hydroxylated α-cristobalite SiO₂(101) (single silanols, 4.9 OH/nm²), band of the O-H stretch of OH bonded to Hf (the 2nd highest in wavenumber of 3 such; one mode per cell) at the reacting site after the step O-Hf(NEtMe)(OH)2* + H2O → O-Hf(OH)3* + HNEtMe (earlier: Hf(NEtMe)4 binds at O-H and loses NEtMe as HNEtMe, then H2O replaces the grafted group's NEtMe with OH, releasing HNEtMe (twice)), A_cell = 1.6 nm²
functional: r²SCAN+rVV10
remark: the product may have lower forms
mean bond length ⟨r⟩ of the stretching bonds: 0.959 Å
longitudinal Cartesian force constant between the bonded atoms: 51.2 eV/Å²